the surface reaction MoF6_ads → MoF5_ads + F_ads on Mo(110) with 3.6 × 10¹⁴ cm⁻² of preadsorbed CH3 (surface cell area 1.12 nm²) was studied in rev-vdW-DF2 (remark: this method missed its lab check on clean surfaces' barriers; it may split as it lands; the saddle is mainly another motion than the bond's breaking; further bonds break past the saddle), where its activation barrier from the adsorbed reactant equals 0.58 eV.

Within rev-vdW-DF2, scission of surface-bound RhH(PF3)4 into surface-bound RhH(PF3)3 and PF3 on Rh(111) predosed with H to 7.6 atoms/nm² (surface cell area 1.57 nm²) (remark: this method missed its lab check on clean surfaces' barriers) is found to have an activation barrier from the adsorbed reactant of 0.00 eV and an energy of the transition state relative to the gas-phase reactant of -1.49 eV.

the reaction Ta(N(CH3)2)5* → Ta(N(CH3)2)4* + N(CH3)2* on N-terminated ε-TaN(10-11) was studied in optB88-vdW//rev-vdW-DF2 (remark: the same calculation in rev-vdW-DF2 missed its lab check), where its activation barrier from the adsorbed reactant equals 0.16 eV and its energy of the transition state relative to the gas-phase reactant equals -2.68 eV.

CH3O(ads) → CH3(ads) + O(ads) on the Ir(100) surface was studied in optB88-vdW//rev-vdW-DF2 (remark: the same calculation in rev-vdW-DF2 missed its lab check), where its activation barrier from the adsorbed reactant equals 1.67 eV.

the reaction Ni(iPr-amd)2* → Ni(iPr-amd)* + iPr-amd* on Al/Ni-terminated NiAl(110) precovered with 2.4 CH3 per nm² (1.64 nm² cell, iPr-amd: N,N'-diisopropylacetamidinate) was studied in optB88-vdW//rev-vdW-DF2 (remark: the same calculation in rev-vdW-DF2 missed its lab check on clean surfaces' barriers; only an estimate, as no saddle converged), where its activation barrier from the adsorbed reactant equals 0.60 eV.

Within optB88-vdW//rev-vdW-DF2, the elementary step Pt(cyclo[CH2CH2CHCHCH2CHCHCH])(CH3)2(ads) → Pt(CH3)2(ads) + cyclo[CH2CH2CHCHCH2CHCHCH](ads) on the Pt(111) surface (remark: the same calculation in rev-vdW-DF2 missed its lab check; an adsorbate's ring lies on the surface, and has nearly left its metal) is found to have an activation barrier from the adsorbed reactant of 0.54 eV.

Within rev-vdW-DF2, the reaction Al(C2H5)2(Cp)* → Al(C2H5)2* + (Cp)* on Al/Cu-terminated θ-CuAl2(101) (remark: this method missed its lab check) is found to have an activation barrier from the adsorbed reactant of 0.35 eV and an energy of the transition state relative to the gas-phase reactant of -1.00 eV.

the elementary step CH3CH(CH3)OH* ⟶ CH3C(CH3)OH* + H* on a Ru(0001) surface precovered with 4-isopropyltoluene at 0.6 nm⁻² (1.59 nm² cell, cymene: p-cymene) was studied in optB88-vdW//rev-vdW-DF2 (remark: the same calculation in rev-vdW-DF2 missed its lab check on clean surfaces' barriers), where its activation barrier from the adsorbed reactant equals 0.94 eV.

dissociation of adsorbed Al(CH3CH(CH2)CH3)2(EtCp) into Al(CH3CH(CH2)CH3)2* and EtCp* on Al/Ru-terminated RuAl(110) was studied in RPBE//rev-vdW-DF2 (remark: an adsorbate's ring lies on the surface, and has nearly left its metal), where its activation barrier from the adsorbed reactant equals 0.06 eV.

adsorbed AlHCl2 → adsorbed AlCl2 + adsorbed H on η2-CuAl(001) with Al/Cu termination, lattice axes labelled so that b < c < a was studied in optB88-vdW//rev-vdW-DF2 (remark: the same calculation in rev-vdW-DF2 missed its lab check), where its activation barrier from the adsorbed reactant equals 0.83 eV and its energy of the transition state relative to the gas-phase reactant equals -1.33 eV.

the reaction Co(iPr-dad)2* → Co(CH3CH(CH3)NCHCNCH(CH3)CH3)(iPr-dad)* + H* on Si-terminated CoSi2(111) precovered with 0.7 iPr-dad per nm² (1.49 nm² cell, iPr-dad: 1,4-diisopropyl-1,4-diazabutadiene) was studied in r2SCAN+rVV10//rev-vdW-DF2 (remark: the same calculation in rev-vdW-DF2 missed its lab check on clean surfaces' barriers), where its activation barrier from the adsorbed reactant equals 1.26 eV and its energy of the transition state less that on the clean surface, both relative to the gas equals 0.43 eV.

the reaction CH3CH(CH3)OH* → CH3CH(CH3)O* + H* on Si/Ti-terminated C54-TiSi2(131) (axes a < b < c) was studied in r2SCAN+rVV10//rev-vdW-DF2 (remark: the same calculation in rev-vdW-DF2 missed its lab check), where its activation barrier from the adsorbed reactant equals 0.56 eV and its energy of the transition state relative to the gas-phase reactant equals -1.04 eV.